r2SCAN+rVV10 predicts that the reaction Si-O + CH3OH → Si-OCH3 + H-O of one molecule with one Si-O bond in Si42C10O64 model of amorphous silicon oxycarbide containing 9 at.% carbon and no hydrogen (after reaction at a typical Si–O bond with length 1.67 Å and Si–O–Si angle 131°, attacked Si initially having 3 O and 1 C neighbors, leaving O having 2 Si) (remark: the glass is a bond-switching model) has a partial charge of the attacked silicon from Bader analysis of 3.13 e, a partial charge (Bader) on the leaving O of -1.48 e, a Bader charge of the oxygen from the molecule of -1.41 e and a transferred-H Bader charge of 0.67 e.